We ran rev-vdW-DF2 on a sheet of TaMo4Se10 (P1) (2 layers) and found that its density of states within about 0.2 eV of the Fermi energy is 0.352 states/eV per atom.
When Ca2Pd6Sb (C2/m) is calculated with GGA-PBEsol, the density of states within about 0.2 eV of the Fermi energy is 0.467 states/eV per atom, the GH is 34.13 GPa, the VRH-averaged elastic modulus E is 93.02 GPa, the Poisson's ratio (Voigt–Reuss–Hill average) is 0.363, the isotropic aggregate VP is 4.359 km s⁻¹ and the polycrystalline transverse sound velocity is 2.023 km s⁻¹.
When a (0001)-cut slab of dicobalt triselenide (approximately 10 Å thick) is calculated with PBEsol+SOC (remark: doubtful: the cells may differ in a second way, such as a distortion that only some of them made, so their differences needn't come from the stated change), the density of states within about 0.2 eV of the Fermi energy is 0.730 states/eV per atom.
We ran r²SCAN on the (001) surface of ScFe4Si2 (P42/mnm) (3.7 Å film) and found that its density of states within about 0.2 eV of the Fermi energy is 0.908 states/eV per atom, its near-EF spin polarization is 4.52 % and its largest atomic spin magnetic moment is 2.721 μB.
When a (101)-cut slab of PdTi2 (approximately 12 Å thick) is calculated with HSE, the density of states within about 0.2 eV of the Fermi energy is 0.633 states/eV per atom.
When the (110) face of YMg2Sr (P4/mmm) (13.9 Å thick layer) is calculated with HSE, the density of states within about 0.2 eV of the Fermi energy is 0.884 states/eV per atom.
We ran r²SCAN on the (100) surface of La3CoBi (I4/mcm) (11.2 Å film) and found that its density of states within about 0.2 eV of the Fermi energy is 0.730 states/eV per atom.
We ran r²SCAN on the (110) face of AlPt2Mg (P4/mmm) (4.1 Å thick layer) and found that its density of states within about 0.2 eV of the Fermi energy is 0.426 states/eV per atom.
When Ni2Rh4Ti2B (I4/mmm) is calculated with HSE, the density of states within about 0.2 eV of the Fermi energy is 0.492 states/eV per atom.
When TiHfS2Se2 (P2/m) is calculated with LDA (VWN), the density of states within about 0.2 eV of the Fermi energy is 0.157 states/eV per atom.
When the (001) face of IrCaP (P213) (12.3 Å thick layer) is calculated with GGA-PBEsol, the density of states within about 0.2 eV of the Fermi energy is 0.497 states/eV per atom.
We ran GGA-PBEsol on Sc5Ru4Ga (P4/mmm) and found that its density of states within about 0.2 eV of the Fermi energy is 0.675 states/eV per atom.
We ran r²SCAN on the (001) face of CdPdCa (Pnma) (8.4 Å thick layer) (remark: doubtful) and found that its density of states within about 0.2 eV of the Fermi energy is 0.518 states/eV per atom.
We ran DFT-LDA on Sn4Pd (P4/nbm) and found that its density of states within about 0.2 eV of the Fermi energy is 0.472 states/eV per atom.
We ran HSE on the (110) face of Al4PtRh3 (P4/mmm) (6.2 Å thick layer) and found that its density of states within about 0.2 eV of the Fermi energy is 0.334 states/eV per atom.
We ran r2SCAN+SOC on Al5RhRu4 (P4/m) and found that its density of states within about 0.2 eV of the Fermi energy is 0.657 states/eV per atom.
When a (0001)-cut slab of Zn6AgAu8 (thickness ≈ 11 Å, indices referred to the ordered cell) is calculated with HISS, the density of states within about 0.2 eV of the Fermi energy is 0.244 states/eV per atom.
We ran GGA-PBEsol on the (10-10) face of AlYMg (P63/mmc) (17.4 Å thick layer) and found that its density of states within about 0.2 eV of the Fermi energy is 0.663 states/eV per atom.
When Al4Pd5Mg (P4/mmm) is calculated with r²SCAN, the density of states within about 0.2 eV of the Fermi energy is 0.338 states/eV per atom.
When the (110) surface of Ta5Nb4Ru (P4/mmm) (9.1 Å film) is calculated with GGA-PBEsol, the density of states within about 0.2 eV of the Fermi energy is 1.169 states/eV per atom.
We ran HSE on the (101) face of Ca5Sr4Ba4 (I4/m) (11.0 Å thick layer) and found that its density of states within about 0.2 eV of the Fermi energy is 1.132 states/eV per atom.
We ran MS0 on a (0001)-cut slab of CuPt2 (ca. 13 Å thick, outermost platinum exchanged for palladium) (remark: doubtful) and found that its density of states within about 0.2 eV of the Fermi energy is 0.920 states/eV per atom.
When the (100) face of InMgCa (P4/nmm) (8.9 Å thick layer) is calculated with HSE, the density of states within about 0.2 eV of the Fermi energy is 0.411 states/eV per atom.
We ran HISS on the (101) face of Sn3YLa4 (I4/mcm) (13.9 Å thick layer) and found that its density of states within about 0.2 eV of the Fermi energy is 0.811 states/eV per atom.
When the (100) face of GaAu2CaGe (P4/nmm) (8.6 Å thick layer) is calculated with DFT-LDA (remark: doubtful), the density of states within about 0.2 eV of the Fermi energy is 0.492 states/eV per atom.
When the (010) face of cupric molybdate-III (9.7 Å thick layer) is calculated with optB88-vdW (remark: not the ground state), the density of states within about 0.2 eV of the Fermi energy is 0.440 states/eV per atom, the near-EF spin polarization is -33.49 % and the largest atomic spin magnetic moment is 0.519 μB.
When the (10-11) face of Au2Ti2C (R-3m) (10.5 Å thick layer) is calculated with HISS, the density of states within about 0.2 eV of the Fermi energy is 0.389 states/eV per atom.
When the (110) face of In3Zr5 (Fmmm) (7.6 Å thick layer) is calculated with r²SCAN, the density of states within about 0.2 eV of the Fermi energy is 1.199 states/eV per atom.
We ran optB88-vdW on the (010) face of SnCuNb (Pnma) (7.8 Å thick layer) and found that its density of states within about 0.2 eV of the Fermi energy is 0.572 states/eV per atom.
When Mn2TaS6 (C2/m) is calculated with DFT-LDA, the density of states within about 0.2 eV of the Fermi energy is 0.461 states/eV per atom, the near-EF spin polarization is -81.63 % and the largest atomic spin magnetic moment is 2.513 μB.
When InCuAuPt (I-4m2) is calculated with DFT-LDA, the density of states within about 0.2 eV of the Fermi energy is 0.320 states/eV per atom and the mean carrier speed at the Fermi energy is 8.997 10⁵ m/s.
When a (100)-cut slab of CoZr2Sc (about 9 Å thick, orientation given in the ordered crystal's axes, with nickel in place of the outermost cobalt) is calculated with HSE (remark: doubtful: a missing or small moment may come from starting with too little spin, or none), the density of states within about 0.2 eV of the Fermi energy is 0.789 states/eV per atom.